Computed values

| compound | symmetry | case | theory | remark | surface energy γ [J m-2] |
|---|---|---|---|---|---|
| ordered HgS0.5Se0.5 | P3m1 | (11-20) face, 8.5 Å thick layer | revTPSS | doubtful: it includes the strain energy of another functional's geometry | 0.08 |
| ordered Ga0.4Al0.6As0.4Sb0.6 | Cm | (0 1 0) face, 4.3 Å thick layer | PET-OMAD-S (machine-learned potential) | - | 0.53 |
| LaSO | Cmce | (110) surface, 8.0 Å film | r2SCAN | - | 0.98 |
| ordered Ba0.5Sr0.5 | Cmmm | (0 1 0) face, 13.4 Å thick layer | PBE | doubtful: it includes the strain energy of another functional's geometry | 0.34 |
| NbAl12 | Im-3 | (0 0 1) face, 11.4 Å thick layer | PET-MAD-S 1.6 (machine-learned potential) | - | 1.19 |
| W2MoSi6 | C222 | (0 0 1) face, 19.9 Å thick layer | r2SCAN | doubtful: it includes the strain energy of another functional's geometry | 2.12 |
| Cu3Au-type VPt3 | - | (1 1 1) face, 13.6 Å thick layer | LDA (VWN) | doubtful: it includes the strain energy of another functional's geometry | 2.22 |
| ordered Ta0.5Nb0.5 | Cmme | (0 1 0) face, 9.4 Å thick layer | SevenNet-0 (machine-learned potential) | - | 2.39 |